Calculated properties

At the HSE06 level, Cu24SbP7Se16S16 [No. 8] (carriers: electrons) shows a smallest direct gap between the first and second conduction bands near the band edge (HSE06, no spin-orbit coupling, up to 5 eV) of 0.32 eV.